## amorphous InGaZnO₄, O atom (bonded to 2 Ga and 1 Zn; 2.89 Å from the defect) at an O vacancy holding two H (charge 0; as two H on metals; the missing O was bonded to 1 Ga and 2 Zn; nearest metals Zn at 1.5 Å, Zn at 2.7 Å, Zn at 2.8 Å, Zn at 3.5 Å and Ga at 3.5 Å)
r2SCAN results
remark: not checked against measurements; a learned potential made the glass; the structure isn't a minimum in HSE06; includes a lasting rearrangement of the glass; with the core hole its sign may differ
initial-state O 1s core-level binding energy shift relative to the O average in the defect-free film: -0.25 eV
O 1s BE shift (initial state only, same atom, defective minus pristine): -0.62 eV